Simulation summary

Compound & Theory & Interlayer normal stiffness [GPa/nm] & Shear stiffness [GPa/nm] & van der Waals gap (nucleus to nucleus) [Å] \\
\hline
bilayer ZrS3 & r2SCAN+rVV10 & 62.6 & 18.4 & 3.03 \\